Calculations on the lead iron tin oxide PbFe2SnO6 in No. 225 with PET-OMat-S (machine-learned potential) (remark: without LO-TO splitting) yield a maximum zone-center phonon frequency (no LO-TO splitting) of 531 1/cm.

With PET-MAD-S 1.6 (machine-learned potential), we obtain for Cu2GePBi in No. 99 (remark: without LO-TO splitting) a maximum zone-center phonon frequency (no LO-TO splitting) of 241 1/cm.